DFT results

BEEF-vdW on rev-vdW-DF2 geometries predicts that an ordered monolayer of the phosphonic acid C12H27O3P (R-PO(OH)2 → RPO3H* + ½ H2, R = dodecyl) on bare Mo(110) surface (3.58 molecules/nm², 1 per cell) (remark: this kind of calculation missed its lab check; such changes were mostly too negative) has a ΔWF upon coating of -1.60 eV.
BEEF-vdW on rev-vdW-DF2 geometries gives an ordered monolayer of the thiol C11H25NS (R-SH → RS* + H*, R = 11-aminoundecyl, H* on a surface anion) on unmodified HfO2(-111) in the monoclinic phase (4.58 molecules/nm², 2 per cell) (remark: this kind of calculation missed its lab check; such changes were mostly too negative; protons moved, so the layer isn't quite the equation's product) a vacuum level shift ΔE_vac on coating, excluding band bending of -0.38 eV.